DFT results

Within r2SCAN+rVV10, the reaction PH2* → PH* + H* (decomposition of an adsorbed fragment; the group's H moves to a surface As atom that is three or more bonds from its site) at two bonded surface atoms (In-PH2 and As-H) on otherwise clean InAs(110) (1.57 nm² cell) (remark: the surface rearranged as it relaxed) is found to have a transition-state interatomic distance of the H–As bond made in the reaction of 1.65 angstrom, a transition-state interatomic distance of the P–H bond broken in the reaction of 2.01 angstrom and a lower bound on the imaginary frequency of the transition state of 282 cm⁻¹.